Computed values

r2SCAN+SOC predicts that the Ta_Ti defect in TiMo2Si2C5 in R3m, no. 160 (1 in 4) has a substitutional energy of 0.5 eV.

r2SCAN+D3(BJ)-ATM gives the Cd_Ga defect in ordered Ga0.4Al0.6N in Imm2, no. 44 (1 in 10) (remark: doubtful: it includes the strain energy of another functional's geometry) a substitutional energy of 4.2 eV.

SevenNet-0 (machine-learned potential) gives the Mg_In defect in Y3IrPdAgIn3 in P3, no. 143 (1 in 9) a substitutional energy of 0.2 eV.

PET-OMat-S (machine-learned potential) gives the Be_Sn defect in α-stannous sulfide in Pnma, no. 62 (1 in 16) a substitutional energy of -0.4 eV.

SevenNet-0 (machine-learned potential) gives the Li_Hf defect in rock salt hafnium(IV) carbide in Fm-3m, no. 225 (1 in 16) a substitutional energy of 4.5 eV.

PET-OMat-S (machine-learned potential) gives Fe substituting for Sn in NiAs-type PtSn in P63/mmc (1 in 16) a substitutional energy of 1.8 eV.

PBEsol gives the Hf_Ti defect (6-fold site) in Ti3Nb3Si4 in Amm2, no. 38 (1 in 9) a substitutional energy of 0.1 eV.

r2SCAN predicts that Hf substituting for Ti in Ti2SiAs3 in P-4m2 (1 in 8) has a substitutional energy of -0.2 eV.

r2SCAN+D3(BJ) predicts that the Bi_Si defect (next to 1 Ge, 4 Si and 5 W) in W3GeSi5 in Fmm2, no. 42 (1 in 15) (remark: doubtful: it includes the strain energy of another functional's geometry) has a substitutional energy of 4.5 eV.

r2SCAN gives the Sn_Al defect (next to 4 Rh and 4 Ru) in Ru3RhAl4 in P4/mmm, no. 123 (1 in 16) a substitutional energy of 1.5 eV.

HSE06 gives Cd substituting for In in Sr3MgIn in C2/c (1 in 6) a substitutional energy of 0.5 eV.

HSE06 predicts that the Ge_Ga defect (site 2 of 2) in Ga2AlB2As5 in R3m, no. 160 (1 in 6) has a substitutional energy of 1.7 eV.